DFT results

Q: What does rev-vdW-DF2 give for the bimolecular surface step on Al/Ni-terminated NiAl(110) that takes Ni(tmeda)Cl₂* + AlH₃* to Ni(tmeda)Cl* + AlH₃Cl* (tmeda: tetramethylethylenediamine) (remark: the saddle has no imaginary mode on a rigid slab; further bonds break past the saddle)?
A: The Ni-Cl bond length in the transition state (breaking bond) is 2.35 Å, the d(Cl–Al) at the transition state for the incipient bond is 3.35 Å, the net Bader charge of the adsorbate at the transition state is -0.49 e and the ΔZPE‡ (forward) is -0.03 eV.

Task: estimate the rev-vdW-DF2 result for *NiCl → *Ni + *Cl on the mixed Ni/Si-terminated NiSi(111) surface (remark: the saddle has no imaginary mode on a rigid slab; the surface itself rearranges; the barrier may be too low, as DFT didn't follow the whole path).
Answer: Ni-Cl bond length in the transition state (breaking bond) 3.47 Å, net Bader charge of the adsorbate at the transition state -1.00 e and ΔZPE‡ (forward) 0.00 eV